{"compound": "ScLuY2O6", "space_group": "P-6m2", "method": "HSE06", "lattice constant a [Å]": 3.609, "lattice constant c [Å]": 12.46, "density [g/cm³]": 5.830, "mean distance to the nearest neighbour [Å]": 2.137, "shortest distance between two atoms [Å]": 2.040}
{"compound": "PtSeTe", "space_group": "P-3m1", "system": "neutral Se-on-Pt antisite defect (SePt) (next to 3 Se and 3 Te), 36-atom supercell", "method": "r2SCAN+SOC", "density of states within about 0.4 eV of the Fermi level [states/eV per atom]": 0.333}
{"compound": "TaNb3C2", "space_group": "Pmn21", "system": "neutral Nb-on-Ta antisite, 24-atom cell, from the pure elements", "method": "PET-OMat-S (machine-learned potential)", "defect formation energy [eV]": 0.2}
{"compound": "Cu2Ni5Ti(100) slab", "space_group": "I4/mmm", "system": "film thickness 3.6 Å", "method": "LDA", "density of states within about 0.2 eV of the Fermi level [states/eV per atom]": 1.103}
{"compound": "SnCdPb3S5", "space_group": "R3m", "method": "PBEsol", "energy of formation [eV/atom]": -0.5}
{"compound": "MoTi2HfN4(11-20) slab", "space_group": "P-3m1", "system": "film thickness 7.3 Å", "method": "HSE06", "calculated band gap [eV]": 0.0}
{"compound": "HfCu2Sr2Se5(010) slab", "space_group": "C2/m", "system": "film thickness 8.0 Å", "method": "r2SCAN", "electron affinity [eV]": 3.0}
{"compound": "AlZnPd4Zr2(10-10) slab", "space_group": "P-3m1", "system": "film thickness 7.4 Å", "method": "HSE06", "remark": "doubtful: it includes the strain energy of another functional's geometry", "surface energy [J/m2]": 2.0}